DFT results

Compound & Case & Method & Remark & Lattice thermal conductivity reduction at 300 K [%] & Added lattice thermal resistivity Δ(1/κ$_{L}$) at 300 K [m K/kW] \\
\hline
cubic gallium phosphide & tungsten replacing gallium (WGa), charge state -1, free-carrier scattering neglected, defect concentration 1 × 10²⁰ cm⁻³ & HSE06 (partly with r2SCAN force constants) + T-matrix and Boltzmann transport & the same calculation in r2SCAN missed its lab check on dopants that give free carriers; the defect's scattering is probably a little low; from a small supercell, whose images affect the defect strongly & 62 & 15 \\